Computed values

crystal; space group; method; magnetic moment [μB per atom]
CoPt₈; I4/mmm, tetragonal; HSE06; 0.54